r2SCAN+rVV10 gives O2 on Se's site in free-standing monolayer InSe (remark: not checked against measurements) a formation energy for charge state q = 0, with μ_Se from solid Se and the other species referenced to O<sub>2</sub> gas of -2.99 eV.

rev-vdW-DF2 gives W adatom on free-standing monolayer 2H-WSe<sub>2</sub> (remark: the same atoms are lower as another defect; not checked against measurements) a formation enthalpy of the neutral defect with respect to bcc W of 6.09 eV, an energy of formation when neutral, tungsten-rich environment of 6.09 eV and an energy of formation when neutral, selenium-rich environment of 7.57 eV.

rev-vdW-DF2 predicts that Ga_Se defect in a free-standing GaSe monolayer (remark: not checked against measurements) has a neutral defect formation energy (solid gallium and solid selenium references) of 2.99 eV, an energy of formation when neutral, gallium-rich environment of 1.93 eV and an energy of formation when neutral, selenium-rich environment of 4.05 eV.

r2SCAN+rVV10 predicts that an adatom of Au on free-standing monolayer PdSe2 (pentagonal) (remark: depends on the cell's size; not checked against measurements) has a ΔH<sub>f</sub>(q = 0) vs fcc Au of 1.83 eV.

rev-vdW-DF2 predicts that free-standing 2H-MoSe<sub>2</sub> monolayer with H at the Se site (remark: a lower bound, as the guest's own compounds aren't counted; not checked against measurements) has a neutral-state formation energy, Mo-rich, relative to H<sub>2</sub> gas for H of 1.42 eV and a neutral-state formation energy, Se-rich, relative to H<sub>2</sub> gas for H of 2.34 eV.

rev-vdW-DF2 gives Mo_Te + V_Te (same atomic plane) in a free-standing 2H-MoTe<sub>2</sub> ML (remark: the same atoms are lower as another defect; not checked against measurements) a formation energy when neutral (from bcc Mo and solid Te) of 6.00 eV, an energy of formation when neutral, molybdenum-rich environment of 5.47 eV and an energy of formation when neutral, tellurium-rich environment of 6.54 eV.

HSE06 gives (Hf_MoV_S) pair in suspended monolayer 2H-MoS<sub>2</sub> (remark: not checked against measurements) a formation energy when neutral (from hcp Hf, bcc Mo and α-S) of 2.45 eV.

r2SCAN+rVV10 predicts that an adatom of Au on free-standing monolayer WS2 (2H) under 2% biaxial compression (remark: not checked against measurements) has a ΔH<sub>f</sub>(q = 0) vs fcc Au of 2.86 eV.

HSE06 predicts that In substitutional at the Sn site of freestanding single-layer 1T-SnSe<sub>2</sub> (remark: not checked against measurements) has an E<sub>form</sub> of the neutral defect relative to elemental solid In and α-Sn of 0.64 eV.

rev-vdW-DF2 predicts that an adatom of In on free-standing monolayer 1T-SnS2 (remark: depends on the cell's size; not checked against measurements) has a formation energy in the neutral charge state (μ_In from bulk In) of -0.13 eV.

r2SCAN+rVV10 gives an adatom of Se on free-standing monolayer 1T-ZrSe2 (remark: depends on the cell's size; not checked against measurements) a formation energy in the neutral charge state (μ_Se from bulk Se) of 0.77 eV, an energy of formation when neutral, zirconium-rich environment of 3.01 eV and an energy of formation when neutral, selenium-rich environment of 0.77 eV.

HSE06 predicts that the W adatom defect in free-standing monolayer h-BN (remark: not checked against measurements) has a formation enthalpy of the neutral defect with respect to bcc W of 7.63 eV.

rev-vdW-DF2 predicts that interstitial Mo inside the layer in free-standing monolayer MoSSe (Janus 2H) (remark: the same atoms are lower as another defect; not checked against measurements) has a formation enthalpy of the neutral defect with respect to bcc Mo of 4.40 eV.

rev-vdW-DF2 predicts that Ga-for-Ge substitution in suspended single-layer GeSe with puckered (phosphorene-like) structure (remark: a lower bound, as the guest's own compounds aren't counted; not checked against measurements) has a neutral defect formation energy under Ge-rich conditions, with μ_Ga referenced to solid Ga of 0.10 eV and a neutral defect formation energy under Se-rich conditions, with μ_Ga referenced to solid Ga of -0.20 eV.

r2SCAN+rVV10 gives Ga on Sn's site in free-standing monolayer SnS (puckered) (remark: not checked against measurements) an E<sub>form</sub> of the neutral defect relative to elemental solid Ga and α-Sn of 0.53 eV.

HSE06 gives hydrogen adatom on free-standing single-layer 1T-PtSe<sub>2</sub> (remark: a hybrid suits the metal reservoir poorly; not checked against measurements) a defect formation energy in the neutral charge state, with the chemical potential set by H<sub>2</sub> gas of 0.93 eV.

r2SCAN+rVV10 gives F-doped Janus 2H-WSSe monolayer, F on the Se sublattice, free-standing (remark: not checked against measurements) a formation energy for charge state q = 0, with μ_Se from solid Se and the other species referenced to F<sub>2</sub> gas of -0.78 eV.

HSE06 predicts that W substitutional at the Hf site of freestanding single-layer 1T-HfSe<sub>2</sub> (remark: not checked against measurements) has a formation energy when neutral (from bcc W and hcp Hf) of 4.37 eV.

r2SCAN+rVV10 gives an interstitial atom of O sitting inside the free-standing BiOCl monolayer (remark: the same atoms are lower as another defect; not checked against measurements) a defect formation energy in the neutral charge state, with the chemical potential set by O<sub>2</sub> gas of 2.21 eV.

HSE06 predicts that C at the P site of monolayer black phosphorus (free-standing) (remark: not checked against measurements) has a formation energy when neutral (from graphite and black P) of 2.03 eV and a formation energy when neutral (with P from the monolayer itself and the rest from the elements) of 2.04 eV.

r2SCAN+rVV10 gives C-for-Se substitution in suspended single-layer SnSe with puckered (phosphorene-like) structure (remark: a lower bound, as the guest's own compounds aren't counted; not checked against measurements) a neutral formation energy, Sn-rich, with C from graphite of 3.95 eV and a neutral formation energy, Se-rich, with C from graphite of 4.60 eV.

HSE06 gives Cd_Ga defect in a free-standing GaS monolayer (remark: not checked against measurements) a formation energy when neutral (from hcp Cd and solid Ga) of 1.51 eV.